DFT results

Within r²SCAN, MgAl2Se4 (space group I-4) is found to have a magnetic moment per atom of 0.0 μ_B/atom. HfSbSiSe6 (space group No. 12) was studied in r2SCAN+rVV10, where its magnetic moment per atom equals 0.0 μ_B/atom. ordered In0.5Ga1.5S3 (space group No. 1) was studied in r2SCAN+rVV10, where its magnetic moment per atom equals 0.0 μ_B/atom. Within r²SCAN, K2SnTe5 (space group No. 140) is found to have a crystallographic density Dx of 4.84 g/cc, a ΔE vs. competing phases of -9 meV per atom and a cohesive energy of 2.69 eV atom⁻¹. When it is measured, the density is 5.02 g/cm³ (tetragonal, X-ray density). Fe4Os (space group Fmmm) was studied in OFR2, where its crystallographic density Dx equals 11.36 g/cc and its DOS at EF equals 0.77 per eV per atom. Na3MoN3 (space group Cmc21) was studied in HSE06, where its calculated bandgap equals 2.4 eV. TcAg2Zn (space group P-3m1) was studied in r²SCAN, where its heat of formation equals 0.0 eV atom⁻¹. Within r2SCAN+rVV10, PtV2Te3 (space group No. 11) is found to have a crystallographic density Dx of 8.40 g/cc, a ΔE vs. competing phases of 176 meV per atom, a cohesive energy of 4.31 eV atom⁻¹ and a DOS at EF of 0.45 per eV per atom.